hybrid DFT (HSE06) gives MgHgZnCdS4 (space group Cm, #8) (remark: doubtful: it includes the strain energy of another functional's geometry) an energy relative to the composition-weighted average of Hg2ZnCdS4 and Mg2ZnCdS4 in their Cm forms of -3.648 meV atom⁻¹.